Simulation summary

Compound & Symmetry & System & Theory & Remark & Result \\
\hline
monoclinic fergusonite LuNbO4 & - & niobium antisite on the lutetium site, under the most favorable growth conditions for the defect & r2SCAN with HSE06 band edges & further charges may be stable & formation energy with Fermi level at valence band top (charge +1) -3.00 eV; formation energy with Fermi level at valence band top (charge 0) 1.17 eV \\
Co2Fe2Li3O8 & P-1 & - & r2SCAN+U shifted to the HSE06 gap & - & refractive index at long wavelengths 2.27; electronic permittivity 5.16; refractive index at 589 nm 2.43; birefringence at long wavelengths 0.134; birefringence at 589 nm 0.199; onset of direct absorption at 1 per μm 2.60 eV \\
AuMgMn2N & P4/mmm & - & r2SCAN & - & field gradient Vzz (Au) -9.58 ×10²¹ V/m²; field gradient's asymmetry (Au) 0.00; quadrupole coupling size (Au) 127 MHz; highest NQR line (Au) 63.4 MHz \\
FeIO6Rb & P312 & - & r2SCAN & - & sizes of spin moments (with spin-orbit coupling, Fe) 1.67 μB; net spin moment (with spin-orbit coupling) 2.00 μB per formula unit \\
AsK3Se11Ta2 & Cc & - & r2SCAN+rVV10 shifted to the HSE06 gap & - & direct absorption at 589 nm 7.7 per μm \\
amorphous Ga0.5Ge0.5O1.5N0.17 on 4H-SiC & - & - & r2SCAN & a learned potential made the glass & insulator's optical permittivity 3.101 \\
Gd2NaO6Os & P2_1/c & Mössbauer signal from 189Os nuclei & r2SCAN & - & quadrupole coupling (Os) 3.30 mm/s; field gradient Vzz (Os) 4.64 ×10²¹ V/m²; field gradient's asymmetry (Os) 0.60 \\
Al7Au3Sm & R-3c & Mössbauer signal from 197Au nuclei & r2SCAN & - & quadrupole splitting (Au) -0.74 mm/s; field gradient Vzz (Au) -6.24 ×10²¹ V/m²; field gradient's asymmetry (Au) 0.83 \\
Mg2MnTe3 & Cc & - & r2SCAN & - & slowest magnon speed 0.10 km/s \\
Fe3Pd12Pt & P4/mmm & - & r2SCAN & - & field gradient Vzz (Pt) -4.08 ×10²¹ V/m²; field gradient's asymmetry (Pt) 0.00 \\
cubic zinc sulfide (111)A with a tellurium dioxide (110) overlayer & - & - & r2SCAN+rVV10 with HSE06 band edges & - & valence offset (film less substrate) -0.11 eV; conduction offset (film less substrate) 0.61 eV \\
BaAsS2 & P21/c & - & HSE06+SOC & - & undoped Seebeck coefficient with scattering by density of states (900 K) -790 μV/K \\